Simulation summary

a-InGaZnO4, In atom (with a share of the trapped electrons; neighbours O at 2.14, 2.20, 2.30 and 2.36 Å; nearest metal In at 2.93 Å; 2.85 Å from the defect) at interstitial H (charge -1; as a hydroxyl; nearest metals Ga at 2.5 Å, In at 2.7 Å, In at 2.9 Å, In at 2.9 Å and Zn at 3.0 Å)
functional: HSE06 on r2SCAN geometries
remark: such values missed their lab check, which had only other elements; a learned potential made the glass; it may ionize in a larger cell; metals trap two of the electrons, and in HSE06 such forms are almost never as stable as charge +1; includes a lasting rearrangement of the glass
quadrupole coupling constant C_Q of ¹¹⁵In: 166 MHz
quadrupolar asymmetry parameter η_Q: 0.62